Calculated properties

Formula  System  Functional  Remark  C_Q (e²qQ/h) of ¹⁷O [MHz]  EFG asymmetry parameter η
amorphous InGaZnO4 generated with a cooling rate of 3 K/ps  O atom (bonded to 1 In and 2 Ga; 3.59 Å from the defect) at interstitial H (charge -1; as a hydroxyl; nearest metals Zn at 2.3 Å, Ga at 2.3 Å, In at 2.5 Å, Ga at 2.8 Å and In at 2.8 Å)  r²SCAN  such values missed their lab check; a learned potential made the glass; it may ionize in a larger cell; metals trap two of the electrons, and in HSE06 such forms are almost never as stable as charge +1  6.24  0.16